[DFT-r2SCAN] elemental ruthenium [P63/mmc, hexagonal], scandium on a ruthenium site at an I2-type (0001) stacking fault: scandium Bader net charge at the nearest site to the fault plane = 1.53 e, distance between scandium and its closest atom, for Sc on the site nearest the fault plane = 2.747 angstrom, Q_Bader(Sc), far from the fault = 1.49 e, nearest-neighbor distance of Sc far from the fault = 2.701 angstrom, relaxation volume far from the fault = 5.0 Å³
[r²SCAN-D4//ωB97X-D3(BJ)] electron-attachment-induced fragmentation of vapor-phase MoCl4Br into MoCl3Br⁻ and neutral Cl (remark: not checked against measurements): 0 K thermochemical limit for the reaction = -0.47 eV
[r²SCAN on r²SCAN+rVV10 geometries] clean (100) surface of silicon with p(2×2) ordering of buckled dimers, Si atom (in I2Si; bonded to 2 I, and to Si of the surface) of reacted SiI4 (split into I2Si (on Si) and 2 × I (on Si)), coverage 0.85 per nm² (remark: other products may be lower): Bader charge on Si in the ground state = 0.48 e, QTAIM charge of Si in the presence of the core hole, including the hole's charge = -0.01 e, number of electrons gained by the adsorbate on core-hole formation from Bader analysis, which overestimates the charge transfer = 0.82
[r²SCAN+rVV10] a 4-atom Cu cluster on Mo(110), with half a layer of O in threefold hollows (2×1), lowest heaped or upright form: r_min(Cu-Cu) within the cluster = 2.32 angstrom, d_min(O_surf) = 1.90 angstrom, q_B(cluster) = 0.46 e, net Hirshfeld spin moment of the cluster = 0.0 μ_B, metal–support adhesion energy of the whole cluster, with the free cluster held in its adsorbed shape (positive if bound) = 6.63 eV
[HSE06 on r²SCAN geometries] melt-quenched amorphous InGaZnO4 (quench rate 3 K/ps), O atom (neighbours Zn at 2.05 Å (which has 5 O), In at 2.10 Å (5 O), Zn at 2.14 Å (6 O), In at 2.45 Å (5 O); 2.91 Å from the defect) at an O vacancy (charge +1; the missing O was bonded to 3 In; nearest metals In at 1.8 Å, In at 2.3 Å, In at 2.4 Å, Ga at 2.9 Å and Ga at 3.5 Å) (remark: not checked against measurements; a learned potential made the glass; it may ionize in a larger cell; this form is never the stable one in HSE06): ¹⁷O Fermi contact term = -98.0 MHz, ¹⁷O HFC tensor principal value of least magnitude = -82.0 MHz, intermediate-magnitude principal value of the ¹⁷O hyperfine tensor = -83.0 MHz, largest-magnitude principal value of the ¹⁷O hyperfine tensor = -129 MHz
[rev-vdW-DF2 with spin-orbit coupling] 0°-aligned SnS2-on-ZrS2 heterobilayer with AbC-BcA stacking order, sites lettered from the bottom, anions in capitals, strained to a common lattice (remark: not checked against measurements): computed band-gap energy = 1.00 eV
[PBEsol ΔSCF on r²SCAN+rVV10 geometries] NiAl(110) (clean surface), F atom (bonded to W; F-W 1.88 Å) of intact adsorbed WF6, coverage 1.08 per nm² (remark: its lab check passed, but had no case like this; partly dissociated, with a bond stretched by over 18%; may be in another magnetic state; at best metastable, as a reacted form is lower): Fermi-referenced F 1s XPS binding energy calibrated to a single measured peak = 683.95 eV
[DFT-r2SCAN] Ge [Fd-3m], ordered alloy with Sn on 1 of 2 Ge sites, neutral GeSn cell of symmetry F-43m, in shear on (111) along [11-2], other stresses relaxed: true shear stress at a shear strain of 1.4% = 0.41 GPa, true shear stress at a shear strain of 3.5% = 0.99 GPa, true shear stress at a shear strain of 7% = 1.85 GPa, true shear stress at a shear strain of 10.5% = 2.57 GPa, true shear stress at a shear strain of 14% = 3.15 GPa, true shear stress at a shear strain of 17.5% = 3.60 GPa
[ωB97M-V//ωB97X-D3(BJ)] the gas-phase dissociation B(allyl)Cl2⁺ → BCl2⁺ + allyl (remark: not checked against measurements): D(0 K) = 1.81 eV
[r²SCAN+rVV10] acetylacetone (enol) adsorbed on bare rutile SnO2(110), coverage 0.78 per nm², intact (remark: at best metastable, as a reacted form is lower in r2SCAN+rVV10): sum of the net atomic Bader charges over the adsorbate = 0.10 e, ΔE_vac on adsorption = -1.43 eV
[PBEsol on r²SCAN+rVV10 geometries] missing N atom at the 180° domain boundary on (21-30) in wurtzite-phase AlN, an IDB* with a kink every 2½ cells, whose step moves those kinks, at +2% biaxial strain across the polar axis, charge +1, one defect per 82 Å² of wall (remark: not checked against measurements; uncorrected for its images' field, which can attract the wall): E_b (wall step through the defect, easier direction) = 0.432 eV, activation energy for the domain wall to step through the defect (harder direction) = 0.432 eV, ΔE_barrier for the DW to pass the defect, overall, easier direction = 0.924 eV, overall energy barrier for the domain wall to pass the defect, harder direction = 0.948 eV
[DD-RSH-CAM] alpha-Si3N4 [P31c], P on Si's site, on the 6c site with 4 N neighbours at a mean 1.73 Å (remark: this charge state isn't settled): d_NN(P–N) at q = +1 = 1.64 angstrom, P displacement from the ideal lattice site, charge state +1 = 0.01 angstrom, d_NN(P–N) at q = -1 = 1.67 angstrom, P displacement from the ideal lattice site, charge state -1 = 0.96 angstrom, d_NN(P–N) at q = -3 = 1.72 angstrom, P displacement from the ideal lattice site, charge state -3 = 0.87 angstrom
[ωB97M-V//ωB97X-D3(BJ)] gas-phase dissociative ionization e⁻ + GeCl2(NEt2) → GeCl(NEt2) + Cl⁺ + 2 e⁻ (remark: not checked against measurements): 0 K thermochemical limit for the reaction = 14.94 eV
[ωB97M-V without VV10//ωB97X-D3(BJ)] gaseous InMeEt, name: ethyl(methyl)indium: net dipole moment = 0.31 D
[transition-state theory on ωB97M-V//r²SCAN+rVV10] amorphous SiO2 with 4.1×10¹⁴ OH/cm², reaction O-H* + TiI4 → O-TiI3* + HI, 1.45 nm² cell, gas at 10 Pa (remark: r2SCAN+rVV10 missed its lab check on sticking probabilities; a lower path may exist; one patch of a glass that a learned potential made; the slab has a lower form): log10 of the net rate per site in s⁻¹ at 150 °C, for this reaction in the absence of competing ones = 1.7, log10 of the net rate per site in s⁻¹ at 250 °C, for this reaction in the absence of competing ones = 0.9, log10 of the net rate per site in s⁻¹ at 350 °C, for this reaction in the absence of competing ones = 0.4, log10 of the net rate per site in s⁻¹ at 450 °C, for this reaction in the absence of competing ones = 0.1
[scalar-relativistic r²SCAN] pair of neutral O and Na atoms in vacuum, lowest electronic state found, the interaction energy over the bare nuclei's repulsion (remark: not checked against measurements): screening function at an interatomic distance of 0.07 Å = 0.630, screening function at an interatomic distance of 0.1 Å = 0.534, screening function at an interatomic distance of 0.125 Å = 0.468, screening function at an interatomic distance of 0.15 Å = 0.414, screening function at an interatomic distance of 0.2 Å = 0.334, screening function at an interatomic distance of 0.25 Å = 0.274
[DFT-r2SCAN] copper impurity at the CSL Σ3 (112)[1-10] symmetric tilt boundary in face-centred cubic aluminum, most stable site, one solute atom per 0.78 nm²: nearest Al neighbor distance of the Cu solute = 2.61 angstrom, Bader charge on the Cu solute atom = -1.21 e, Voronoi atomic volume of segregated Cu = 14.6 Å³
[rev-vdW-DF2] an antiparallel bilayer of PtSe2 on ZrS2 in AbC BaC stacking, sites lettered from the bottom, anions in capitals, strained to a common lattice (remark: not checked against measurements; sensitive to the choice of valence shells): E − E(AbC AcB) = 16.62 meV per unit cell, interlayer gap Δz between the interfacial atomic planes = 3.029 angstrom
[DFT-r2SCAN] moly disilicide [I4/mmm, tetragonal], C11b structure, under a constant hydrostatic tension of 2 GPa, in tension along [001], other stresses relaxed, stress and strain counted from the hydrostatic state (remark: past the first instability in r2SCAN): lateral strain in the [100] direction at 10% elongation = -1.5 %, lateral strain in the [100] direction at 12.5% elongation = -1.8 %, lateral strain in the [100] direction at 15% elongation = -2.1 %, lateral strain in the [100] direction at 17.5% elongation = -2.4 %, lateral strain in the [100] direction at 20% elongation = -2.6 %, lateral strain in the [100] direction at 22.5% elongation = -2.7 %
[r²SCAN-D4/SMD//B3LYP-D4] aqueous cleavage of the Si-O bond of Si(OH)3-OAl(OH)3⁻ (a cluster model of a silicate of Al) by F⁻, 3 further explicit waters, etchant at 1 mol/L, associative path (remark: this method missed its lab check; the change with temperature is unreliable; continuum solvation is poor at so high a charge; the metal has fewer neighbors than in many solids, so may react far more easily than its film; the metal may hold too few waters; forms with a further bridge, which can be much lower, were left out): log10 of the Eyring rate constant per bond (s⁻¹) at 80 °C and 1 M etchant = -1.9
[DFT-r2SCAN] N on O's site in amorphous In-Zn oxide (In:Zn = 1:1), at an O site originally bonded to In at 2.10 Å, In at 2.14 Å, In at 2.17 Å, In at 2.18 Å (remark: a learned potential made the glass; not checked against measurements, and a related check on crystals missed; one site in one model): reaction energy E_r for occupying the vacant O site from ½N2 (charge state going from 0 to -1, electron chemical potential at the CBM, negative if downhill) = 0.90 eV, reaction energy E_r for occupying the vacant O site from ½N2 (charge state going from +2 to -1, electron chemical potential at the CBM, negative if downhill) = 1.87 eV
[HSE06 on r²SCAN+rVV10 geometries] unsupported 8-cation-layer (101) slab cleaved from ferroelectric o-Hf0.5Zr0.5O2 (Pca21), polar axis c, Hf and Zr in alternate planes, with 1 H2O taken up on each face and 1 × (H⁺ taken off on the positive face and H⁺ added on the negative face) per 37 Å² cell (remark: not checked against measurements; sensitive to the arrangement of H): vacuum level of the positively polarized surface relative to the negatively polarized surface = -0.26 eV, shift in bulk-based ionization potential from the bare-slab value (averaged over both surfaces) = -0.23 eV
[LAK on r²SCAN geometries] amorphous ternary oxide containing indium and zinc in a mole ratio of 1 to 2, Zn atom (bonded to 4 O; 3.07 Å from the defect) at interstitial H (charge +1; as a hydroxyl; nearest metals Zn at 2.5 Å, Zn at 2.5 Å, In at 2.7 Å, In at 2.9 Å and Zn at 3.1 Å) (remark: such values missed their lab check; a learned potential made the glass; includes a lasting rearrangement of the glass): ⁶⁷Zn NMR quadrupolar coupling parameter C_Q = -11.0 MHz
[detailed balance with unit sticking on r²SCAN+rVV10//rev-vdW-DF2] SiHCl3(ads) on Si-terminated WSi2(112), tetragonal phase (remark: the same calculation in rev-vdW-DF2 missed its lab check on binding energies): log10(k_des/s⁻¹) at 200 °C = 12.1, log10(k_des/s⁻¹) at 300 °C = 12.7, log10(k_des/s⁻¹) at 400 °C = 13.1
[HSE06 on r²SCAN+rVV10 geometries] polar o-ZrO2 with 6.25% of the cations replaced by Ge, (111) film at -2% biaxial strain, one quasi-random Zr30Ge2O64 cell, uniform polarization reversal with oxygen crossing the cation planes, through Pbcm (remark: not checked against measurements): ferroelectric switching energy barrier = 156.4 meV per formula unit
[B2GP-PLYP-D3(BJ)//ωB97X-D3(BJ)] the gas-phase dissociative ionization e⁻ + Rh(MeCp)(cod) → Rh(MeCp)⁺ + cod + 2 e⁻, cod: 1,5-cyclooctadiene (remark: not checked against measurements): 0 K thermochemical limit for the reaction = 10.44 eV
[r²SCAN + transition-state theory with r²SCAN vibrations] ZrAl [Cmcm, orthorhombic], 0.2 at.% excess Al (remark: this method missed its lab check on diffusion in compounds; a lower path may exist): local Arrhenius slope −k_B ∂ln D/∂(1/T) at 300 °C for net-transport, non-tracer D of Zr along c = 3.74 eV, log10 of the mass-transport (non-tracer) diffusion coefficient of Zr along the c axis in cm²/s at 100 °C = -53.7, log10 of the mass-transport (non-tracer) diffusion coefficient of Zr along the c axis in cm²/s at 300 °C = -36.4, log10 of the mass-transport (non-tracer) diffusion coefficient of Zr along the c axis in cm²/s at 400 °C = -31.4, pre-exponential factor of the net-transport (non-tracer) diffusion coefficient of Zr along the c axis = 0.0003 cm²/s, c-axis diffusion activation volume of Zr for net transport, not tracer diffusion = 0.94 atomic volumes
[HSE06 on r²SCAN geometries] non-crystalline In2O3, H atom (neighbours In at 1.92 Å (which has 6 O), In at 1.93 Å (5 O); nearest O at 2.41 and 2.60 Å) at an O vacancy holding one H (charge -1; as H on metal; the missing O was bonded to 3 In; nearest metals In at 1.8 Å, In at 1.9 Å, In at 2.2 Å, In at 3.5 Å and In at 3.5 Å) (remark: such values missed their lab check, which had only other elements; a learned potential made the glass; it may ionize in a larger cell; metals trap two of the electrons, and in HSE06 such forms are almost never as stable as charge +1): ²H quadrupolar coupling constant (C_Q) = 0.044 MHz, quadrupolar asymmetry parameter η_Q = 0.45
[r²SCAN with HSE06 band edges + a hydrogenic model with r²SCAN's band mass] monoclinic gallium sesquioxide, Hf replacing Ga, on the 4i site with 6 O neighbours at a mean 2.00 Å, in the growth that favours it most, with chemical potentials relative to the elements of -4.68 eV for Hf and -0.17 eV for Ga (remark: not checked against measurements): defect formation energy at the valence band maximum (q = 0) = 1.47 eV
[HSE06-D3(BJ)//r²SCAN+rVV10] (10-10)-oriented GaN functionalized with a single NH2 at every surface Ga site and a single H at every surface N site, reaction N-GaMe2* + NH2 → N-GaMe(CH2)* + NH3 (hydrogen abstraction by a radical; following N-H* + GaMe3 → N-GaMe2* + CH4; the grafted Ga is bonded to one N and one NH2 of the surface), 0.99 nm² cell: computed gap between the highest occupied and lowest unoccupied levels of the unreacted thin slab (surface states included) = 3.57 eV, E_HOMO − E_vac of the slab before the reaction step = -5.83 eV, E_LUMO − E_vac of the slab before reaction = -2.27 eV, computed thin-slab band gap including surface states at the transition state = 2.76 eV, computed E_LUMO − E_HOMO of the thin slab after the step (surface states counted, any volatile product removed) = 3.53 eV, E_HOMO (slab, vs. vacuum, after reaction, any gas product removed) = -5.81 eV
[HISS] missing O atom near the interface of amorphous ZrO2 with amorphous Al2O3, 5.2 Å into the amorphous Al2O3 from interface 2, at a site bonded to 3 Al (remark: one site in one model; a metastable level in HSE06; a lower structure may be missing; the same calculation in HSE06 missed its lab check): (+2/+1) charge transition level above the VBM of amorphous ZrO2 = 4.68 eV
[ωB97M-V/SMD//B3LYP-D4] neutral aqueous hydrolysis of Si(GeH3)(OH)2–GeH3 (a cluster mimicking SiGe) at the Si–Ge bond, 3 further explicit waters, in pure water, associative path (remark: this method missed its lab check): Gibbs free energy of the reactant complex relative to the separated reactants at 25 °C = 11.0 kJ/mol, G(first intermediate, adduct) − G(separated reactants) at 25 °C = 75.8 kJ/mol, Gibbs energy at 25 °C of the second transition state, where the silicon–germanium bond breaks, referenced to infinitely separated reactants = 78.3 kJ/mol, Gibbs free energy of the second intermediate (bond cleaved, new group on the central atom) relative to the separated reactants at 25 °C = 53.3 kJ/mol, Gibbs energy ΔG of the post-reactive complex relative to the reactants at infinite separation (25 °C) = -78.7 kJ/mol